Formula; System; Functional; Remark; Result
CH3OH(a) → CH3(a) + OH(a) on Mo(321) precovered with 1.2 × 10¹⁴ C6H6/cm²; surface cell area 1.67 nm²; harmonic transition-state theory on rev-vdW-DF2; this method missed its lab check on clean surfaces' barriers; "log10 k_f(200 °C) in s⁻¹ 6.4; log10 k_f(300 °C) in s⁻¹ 7.7; log10 k_f(400 °C) in s⁻¹ 8.7; base-10 logarithm of the per-site reverse rate constant in s⁻¹ at 300 °C and unit coverages -12.7"
hydroxylated α-quartz SiO2(0001) (9.7 geminal silanols/nm²); ordered monolayer of the aminosilane C10H16F9NSi (O-H* + R-SiMe2(NMe2) → O-SiMe2R* + HNMe2, R = 1H,1H,2H,2H-perfluorohexyl); optB88-vdW on rev-vdW-DF2 geometries; "not checked against measurements; a small difference, which magnifies errors"; "differential reaction energy per molecule from 1.95 to 2.44 molecules/nm² (negative = favorable) -1.2 eV; differential reaction energy per molecule from 2.44 to 3.25 molecules/nm² (negative = favorable) 1.2 eV"